First-principles data

## otherwise H-saturated Si(110) surface, band of the Si-H stretch of SiH bonded to three Si (3 modes per cell) at the reacting site before the step SiHCl3(g) → SiHCl2* + Cl* (at two bonded surface atoms (bare Si and bare Si)), supercell cross-section 1.3 nm²
rev-vdW-DF2 results
remark: not checked against measurements
out-of-plane IR intensity per cell: 26 km/mol

## amorphous Si₃N₄ surface with 4.3 NH₂ nm⁻² and 4.3 NH nm⁻², reaction Co(CO)3(NO) → Co(CO)2(NO)* + CO, in-plane cell area 1.16 nm², pressure of the gas 10 Pa
transition-state theory on HSE06-D3(BJ)//r2SCAN+rVV10 results
remark: r2SCAN+rVV10 missed its lab check on sticking probabilities; its edge-sharing tetrahedra may be unusually reactive; its electronic state is in doubt; one patch of a glass that a learned potential made; the adsorbed and transition states count from slightly different forms of the surface; the slab has a lower form
common logarithm of the net per-site reaction rate in s⁻¹ at 150 °C, competition from other reactions ignored: -5.4
common logarithm of the net per-site reaction rate in s⁻¹ at 250 °C, competition from other reactions ignored: -4.4
common logarithm of the net per-site reaction rate in s⁻¹ at 350 °C, competition from other reactions ignored: -3.6
common logarithm of the net per-site reaction rate in s⁻¹ at 450 °C, competition from other reactions ignored: -3.1

## the gas-phase reaction Sn(OMe)4 → SnH(OMe)3 + HCHO
transition-state theory on r2SCAN-D4//PBE0-D3(BJ) results
remark: not checked against measurements
log10[k∞(200 °C)/s⁻¹]: -8.3
log10[k∞(300 °C)/s⁻¹]: -4.5
log10[k∞(400 °C)/s⁻¹]: -1.9

## amorphous In-Ga-O with In:Ga = 1:5, In atom (bonded to 5 O; to 6 O without the defect; 2.35 Å from the defect) at an O vacancy (charge +2; the missing O was bonded to 2 In and 2 Ga; nearest metals Ga at 2.0 Å, In at 2.4 Å, In at 3.0 Å, Ga at 3.1 Å and In at 3.3 Å)
HSE06 on r2SCAN geometries results
remark: such values missed their lab check, which had only other elements; a learned potential made the glass; includes a lasting rearrangement of the glass
nuclear quadrupole interaction constant C_Q(¹¹⁵In): 171 MHz

## bare GaAs(110), Cl atom (in Cl3Si; bonded to Si; one of 3 alike) of reacted SiCl4 (split into Cl3Si (on As) and Cl (on Ga)), coverage 0.74 per nm²
r2SCAN+rVV10 results
remark: other products may be lower
r(Cl-Si): 2.06 Å
vertical distance above the highest heavy atom of the adsorbate-free surface: 1.6 Å

## monoclinic hafnia, rhodium atom occupying a hafnium lattice site, N↑ − N↓ equivalent to 1 μB at q = -2 and 0 μB at q = -3, higher-lying local minimum at q = -2
r2SCAN + one-dimensional multiphonon theory with HSE06 coupling results
remark: depends on where the coupling is taken; such values missed their lab check badly, and real capture can be far faster
direct multiphonon electron capture cross-section at 300 K, charge state -2: 1.9e-22 cm²

## C1 N1 Ti2 [No. 141], interstitial cobalt, chemically ordered alloy
optB86b-vdW on r2SCAN geometries results
remark: not checked against measurements
heat of solution of Co from bulk cobalt: 5.31 eV

## supported Au cluster of 4 atoms on α-SiO₂(101) (cristobalite) with 4.9 single SiOH/nm², before reaction with the surface
r2SCAN+rVV10 results
remark: this method missed its lab check; may include a change of the surface itself
energy of the heaped or upright form less the flat-lying form: -0.19 eV

## gaseous Te(iPr)Cl⁺, doublet, cation of: chloro(isopropyl)tellurium
ωB97X-D3(BJ) results
energy of zero-point vibrations: 2.599 eV

## Er-doped monoclinic ZrO₂ (P21/c) with Er on 12.5% of cation sites and charge-compensating vacancies on 3.12% of O sites, fully relaxed, single Zr₂₈Er₄O₆₂ SQS
HSE06 hybrid DFT results
remark: not checked against measurements; 4f levels left out
computed energy band gap (counting any defect levels): 5.11 eV

## H at an O vacancy site in amorphous Ga Zn oxide with Ga and Zn in the atomic ratio 1:5, site-averaged, E_F at the CBM, relative to ½O₂ and ½H₂
HSE06 (relaxed in HSE06) results
remark: a learned potential made the glass; not checked against measurements
formation energy of the defect in the +1 charge state: 3.20 eV

## the gas-phase dissociative electron attachment e⁻ + WBr2 → WBr + Br⁻
B2GP-PLYP-D3(BJ)//ωB97X-D3(BJ) results
remark: not checked against measurements
0 K thermochemical limit for the reaction: 0.77 eV